DFT results

| crystal | space group | case | theory | remark | EA [eV] | measured |
|---|---|---|---|---|---|---|
| B2AsSb | R3m | (11-20) surface, 7.1 Å film | rSCAN | - | 4.67 | - |
| ordered MgS0.5Se0.5(11-20) slab | R3m | 14.2-Å-thick slab | r²SCAN | - | 2.89 | - |
| Bi5SbTe9 | Cm | sheet, 1 layer | LDA | - | 4.68 | - |
| CuPt-ordered GaP0.5As0.5(11-20) slab | - | 7.8-Å-thick slab | SCAN | - | 4.07 | - |
| rock-salt MgSe | Fm-3m | (001) surface, 8.2 Å film | r²SCAN | - | 3.12 | - |
| ordered SnS1.75Se0.25 | Pm | free-standing 2D crystal, layer number N = 1 | optB88-vdW | doubtful | 5.40 | - |
| BCT-zinc monoxide(100) slab | - | 8.3-Å-thick slab | HSE06@PBE | - | 4.28 | ZnO (phase not stated): electron affinity 4.1 eV (from conduction band level relative to vacuum) |
| TiSn2S3Se3 | R3 | free-standing 2D crystal, number of layers: 2 | r²SCAN+rVV10 | doubtful | 6.11 | - |
| GST-124 | - | free-standing 2D crystal | r²SCAN | doubtful | 4.17 | - |
| Cd5S4Se | R3m | (11-20) surface, 6.2 Å film | PBEsol | - | 4.13 | - |
| dibismuth tritelluride | R-3m | free-standing 2D crystal, number of layers: 2 | HSE06 | - | 4.32 | Bi2Te3 (R-3m): electron affinity 5.2 eV |
| ordered Sn0.5Ge0.5(001) slab | Pmma | d_slab = 12.3 Å, hydrogen termination | r²SCAN+SOC | - | 4.43 | - |